Simulation summary

Compound	Symmetry	Theory	Atomic volume [Å3/atom]
Ce3Pt3InSn2 intermetallic	Amm2	r²SCAN	23.1
C11H10N4O	Aea2	r2SCAN+rVV10	8.8
BaCaSi4	Pbam	r²SCAN	23.7
CeCu4Hg intermetallic	F-43m	r²SCAN	15.7